Computed values

With PBEsol, we obtain for KTlI2 [P-3m1] (remark: without LO-TO splitting) an ω_max(Γ) of 114 cm⁻¹.